Calculated properties

Within a mean-field microkinetic model on r2SCAN+rVV10//rev-vdW-DF2 (worse than guessing on published processes), the thermal ALD cycle Ni(CH$_2$CHCH$_2$)$_2$ → purge → SiH$_2$I$_2$ → purge for NiSi on the Ni/Si-terminated (111) surface of NiSi (doses: 10 Pa for 2 s then 100 Pa for 10 s, with 5 s purges) (remark: this model missed its lab check; growth from the precursor alone may be false; the model has no sink for the precursor's carbon, so any that stays limits growth; some by-products' volatility is assumed; no growth of NiSi, with solid SiC favoured; that may be false, as this functional puts deposition too far uphill) is found to have a net number of Si atoms deposited per unit area per cycle at 100 °C of 0.00 atoms/nm².
thermal ALD of TiSi2 on Si/Ti-terminated C54-TiSi2(131) (axes a < b < c) from TiCpCl3, then SiH4, then H2 (doses: 10 Pa for 2 s then 100 Pa for 10 s then 100 Pa for 10 s, with 5 s purges) was studied in a mean-field microkinetic model on RPBE//rev-vdW-DF2 (worse than guessing on published processes) (remark: this model missed its lab check; the model has no sink for the precursor's carbon, so any that stays limits growth; some by-products' volatility is assumed; saturation is unsure, as dense layers rebuild the surface; no growth of TiSi2; that may be false, as this functional puts deposition too far uphill), where its net number of Si atoms deposited per unit area per cycle at 100 °C equals 0.00 atoms/nm² and its net number of Ti atoms deposited per unit area per cycle at 100 °C equals 0.00 atoms/nm².
Within a mean-field microkinetic model on RPBE//rev-vdW-DF2 (worse than guessing on published processes), the Mo$_3$Si film grown by thermal ALD from sequential MoCl$_5$ and SiH$_2$Cl$_2$ exposures, in that order, on Si-terminated Mo$_3$Si(110) (doses: 10 Pa for 2 s then 100 Pa for 10 s, with 5 s purges) (remark: this model missed its lab check; some by-products' volatility is assumed; no growth of Mo3Si; that may be false, as this functional puts deposition too far uphill; the amount may depend on the film's assumed reach; not yet steady) is found to have a net number of Si atoms deposited per unit area per cycle at 100 °C of -0.0053 atoms/nm².
Within a mean-field microkinetic model on rev-vdW-DF2 (worse than guessing on published processes), the thermal ALD cycle TiCl$_4$ → purge → SiH$_4$ → purge for Ti$_5$Si$_3$ on the Si/Ti-terminated (0001) surface of Ti$_5$Si$_3$ (doses: 10 Pa for 2 s then 100 Pa for 10 s, with 5 s purges) (remark: this model missed its lab check; some by-products' volatility is assumed; no growth of Ti5Si3, with solid TiH2 favoured; that may be false, as this functional puts deposition too far uphill) is found to have a net number of Si atoms deposited per unit area per cycle at 100 °C of 0.00 atoms/nm² and a net number of Ti atoms deposited per unit area per cycle at 100 °C of 0.00 atoms/nm².
Within a mean-field microkinetic model on optB88-vdW//rev-vdW-DF2 (worse than guessing on published processes), thermal ALD of ZrSi2 on Si-terminated ZrSi2(021) (axes c < a < b) from ZrCpCl3, then SiH2Cl2 (doses: 10 Pa for 2 s then 100 Pa for 10 s, with 5 s purges) (remark: this model missed its lab check; the model has no sink for the precursor's carbon, so any that stays limits growth; some by-products' volatility is assumed; saturation is unsure, as dense layers rebuild the surface; no growth of ZrSi2, with solid ZrCl3 favoured; that may be false, as this functional puts deposition too far uphill) is found to have a net number of Si atoms deposited per unit area per cycle at 100 °C of 0.00 atoms/nm², a net number of Zr atoms deposited per unit area per cycle at 100 °C of 0.00 atoms/nm², a net number of Si atoms deposited per unit area per cycle at 200 °C of 0.00 atoms/nm² and a net number of Zr atoms deposited per unit area per cycle at 200 °C of 0.00 atoms/nm².